Ba4O(O2)3 [I4/mmm, No. 139] by DD-RSH-CAM with spin-orbit coupling => computed smallest vertical gap relative to the band gap E_g, both from DD-RSH-CAM 0.00 eV
vanadia (V2O5) [C2/m, No. 12] by DD-RSH-CAM => computed smallest vertical gap relative to the band gap E_g, both from DD-RSH-CAM 0.17 eV
Lu2SeS2 [C2/c, No. 15] by DD-RSH-CAM with spin-orbit coupling => computed smallest vertical gap relative to the band gap E_g, both from DD-RSH-CAM 0.35 eV
lithium indium oxide (LiInO2) [R-3m, No. 166] by DD-RSH-CAM with spin-orbit coupling => computed smallest vertical gap relative to the band gap E_g, both from DD-RSH-CAM 0.10 eV
Cu6P2Se5S3 [Pm, No. 6] by DD-RSH-CAM with spin-orbit coupling => computed smallest vertical gap relative to the band gap E_g, both from DD-RSH-CAM 0.10 eV
NbSeF9 [R3, No. 146] by DD-RSH-CAM with spin-orbit coupling => computed smallest vertical gap relative to the band gap E_g, both from DD-RSH-CAM 0.00 eV
Bi2OF4 [C2/c, No. 15] by DD-RSH-CAM with spin-orbit coupling => computed smallest vertical gap relative to the band gap E_g, both from DD-RSH-CAM 0.03 eV
cadmium germanium phosphide chalcopyrite by DD-RSH-CAM with spin-orbit coupling => computed smallest vertical gap relative to the band gap E_g, both from DD-RSH-CAM 0.00 eV
Ba2CdAs2 [Pnma, No. 62] by DD-RSH-CAM with spin-orbit coupling => computed smallest vertical gap relative to the band gap E_g, both from DD-RSH-CAM 0.00 eV
Ca8Cd2As2S7 [R-3m, No. 166] by DD-RSH-CAM with spin-orbit coupling => computed smallest vertical gap relative to the band gap E_g, both from DD-RSH-CAM 0.59 eV
ordered Cd0.5Zn0.5O [Pna21, No. 33] by DD-RSH-CAM with spin-orbit coupling => computed smallest vertical gap relative to the band gap E_g, both from DD-RSH-CAM 0.00 eV
open-framework silicon (Si24) [Cmcm, No. 63] by DD-RSH-CAM => computed smallest vertical gap relative to the band gap E_g, both from DD-RSH-CAM 0.07 eV
Al2Te2O9 [R-3c, No. 167] by DD-RSH-CAM with spin-orbit coupling => computed smallest vertical gap relative to the band gap E_g, both from DD-RSH-CAM 0.00 eV
LiCaP [Pnma, No. 62] by DD-RSH-CAM => computed smallest vertical gap relative to the band gap E_g, both from DD-RSH-CAM 0.00 eV
Ba3AlHO4 [Pnma, No. 62] by DD-RSH-CAM with spin-orbit coupling => computed smallest vertical gap relative to the band gap E_g, both from DD-RSH-CAM 0.00 eV
ordered Sr0.5Ca0.5O [R-3m, No. 166] by DD-RSH-CAM with spin-orbit coupling => computed smallest vertical gap relative to the band gap E_g, both from DD-RSH-CAM 0.25 eV
AgTiO2F [I4/mcm] by DD-RSH-CAM with spin-orbit coupling => computed smallest vertical gap relative to the band gap E_g, both from DD-RSH-CAM 0.00 eV
ScIn3Se6 [R3, No. 146] by DD-RSH-CAM with spin-orbit coupling => computed smallest vertical gap relative to the band gap E_g, both from DD-RSH-CAM 0.09 eV
SiTeS [P21/c, No. 14] by DD-RSH-CAM with spin-orbit coupling => computed smallest vertical gap relative to the band gap E_g, both from DD-RSH-CAM 0.08 eV
lithium digermanate (Li2Ge2O5) [Ccc2, No. 37] by DD-RSH-CAM with spin-orbit coupling => computed smallest vertical gap relative to the band gap E_g, both from DD-RSH-CAM 0.12 eV
CuAlTe2 [Pmc21] by DD-RSH-CAM with spin-orbit coupling => computed smallest vertical gap relative to the band gap E_g, both from DD-RSH-CAM 0.00 eV
Sr3Cd2As2S2 [R-3m] by DD-RSH-CAM with spin-orbit coupling => computed smallest vertical gap relative to the band gap E_g, both from DD-RSH-CAM 0.04 eV
SrPbIn2Ge8N14 [P1] by DD-RSH-CAM with spin-orbit coupling => computed smallest vertical gap relative to the band gap E_g, both from DD-RSH-CAM 0.17 eV
La2MgSiO6 [R-3, No. 148] by DD-RSH-CAM with spin-orbit coupling => computed smallest vertical gap relative to the band gap E_g, both from DD-RSH-CAM 0.15 eV
LiBS2 [I-42d] by DD-RSH-CAM => computed smallest vertical gap relative to the band gap E_g, both from DD-RSH-CAM 0.00 eV
Na3AlTe3 [Cmce, No. 64] by DD-RSH-CAM with spin-orbit coupling => computed smallest vertical gap relative to the band gap E_g, both from DD-RSH-CAM 0.00 eV
zinc telluride (ZnTe) by DD-RSH-CAM with spin-orbit coupling => computed smallest vertical gap relative to the band gap E_g, both from DD-RSH-CAM 0.00 eV
Tl3AgI4 [Pmmn] by DD-RSH-CAM with spin-orbit coupling => computed smallest vertical gap relative to the band gap E_g, both from DD-RSH-CAM 0.12 eV
Si2As2H7 [P-1, No. 2] by DD-RSH-CAM with spin-orbit coupling => computed smallest vertical gap relative to the band gap E_g, both from DD-RSH-CAM 0.05 eV
Ba2AgInTe4 [I-42m, No. 121] by DD-RSH-CAM with spin-orbit coupling => computed smallest vertical gap relative to the band gap E_g, both from DD-RSH-CAM 0.09 eV